Relaxed structures from a DFT study of the reaction Si2H6* → SiH3SiH2* + H* on Ni/Si-terminated NiSi(111) precovered with 8.6 CO per nm²

They can include metastable forms and reference structures, such as a clean host or a free molecule. Learned potentials proposed many of the starting structures, and made any amorphous part.

A slab (C10Ni42O10Si48), relaxed in rev-vdW-DF2 with the first 51 atoms held:
110
Lattice="12.2077 0 0 -3.6401 9.4845 0 0 0 27.5" pbc="T T F"
Si 10.925 0.632 6
Si 5.643 3.794 6
Si 0.36 6.955 6
Ni 10.224 2.833 6.214
Ni 4.942 5.995 6.214
Ni -0.341 9.156 6.214
Si 5.426 0.475 6.349
Si 0.144 3.637 6.349
Si 7.069 6.798 6.349
Si 1.746 1.488 6.425
Si 8.671 4.65 6.425
Si 3.389 7.811 6.425
Ni 3.874 2.291 6.56
Ni -1.409 5.453 6.56
Ni 5.516 8.614 6.56
Si 8.455 1.331 6.774
Si 3.172 4.492 6.774
Si -2.11 7.654 6.774
Ni 6.365 2.25 7.511
Ni 1.083 5.412 7.511
Ni 8.008 8.573 7.511
Ni -0.119 1.743 7.78
Ni 6.806 4.905 7.78
Ni 1.523 8.066 7.78
Si 9.998 2.662 8.517
Si 4.716 5.824 8.517
Si -0.567 8.985 8.517
Ni 2.372 1.702 8.731
Ni 9.297 4.863 8.731
Ni 4.015 8.025 8.731
Si 6.102 0.357 8.942
Si 4.499 2.505 8.866
Si 0.82 3.518 8.942
Si -0.783 5.667 8.866
Si 7.745 6.68 8.942
Si 6.142 8.828 8.866
Ni 8.229 1.16 9.077
Ni 2.947 4.321 9.077
Ni -2.336 7.483 9.077
Si 0.603 0.2 9.291
Si 7.528 3.361 9.291
Si 2.246 6.522 9.291
Ni 10.721 1.119 10.028
Ni 5.438 4.28 10.028
Ni 0.156 7.441 10.028
Ni 4.236 0.612 10.296
Ni -1.046 3.773 10.296
Ni 5.879 6.934 10.296
Si 2.147 1.531 11.033
Si 9.072 4.692 11.033
Si 3.789 7.854 11.033
Ni 1.429 3.72 11.184
Ni 8.372 6.874 11.197
Ni 6.689 0.59 11.257
Si 8.84 1.389 11.341
Si 3.561 4.532 11.386
Si -1.712 7.709 11.36
Si 6.873 8.711 11.435
Si 5.168 2.397 11.512
Si -0.079 5.518 11.547
Ni 0.388 0.016 11.638
Ni 7.291 3.198 11.621
Ni 2.024 6.326 11.572
Si -0.304 2.246 11.849
Si 1.342 8.556 11.848
Si 6.569 5.417 11.864
Ni -0.756 9.476 12.545
Ni 9.737 3.112 12.581
Ni 4.444 6.317 12.588
Ni 4.975 8.949 12.608
Ni 3.306 2.655 12.818
Ni -1.997 5.808 12.8
Si 1.251 3.55 13.513
Si 8.202 6.656 13.513
Si 6.441 0.419 13.616
Si 9.543 1.158 13.873
Ni 5.829 2.662 13.892
Si 7.908 3.785 13.872
Si 4.226 4.385 13.937
Si 2.499 6.687 13.881
Si -1.028 7.585 13.875
Ni 7.485 8.868 13.885
Si 1.056 0.46 13.961
Ni 0.317 5.697 14.107
Ni -0.576 2.118 14.219
Ni 1.096 8.476 14.193
Si -1.522 4.256 14.34
Ni 6.299 5.447 14.257
Si 5.422 7.572 14.268
C 8.063 0.142 14.501
Si 3.474 1.173 14.548
C 3.184 5.379 15.269
C -1.978 8.503 15.322
O 4.628 8.563 15.429
C 6.007 2.371 15.644
C 9.169 4.102 15.555
C 7.374 8.702 15.659
C 0.202 5.625 15.905
C -0.419 2.2 16.007
C 1.286 8.553 15.98
C 6.282 5.516 16.055
O 3.105 5.354 16.463
O -2.067 8.334 16.497
O 8.896 4.106 16.709
O 6.195 2.187 16.764
O 7.37 8.603 16.805
O -0.261 2.258 17.142
O 0.142 5.57 17.05
O 1.49 8.596 17.107
O 6.244 5.585 17.198
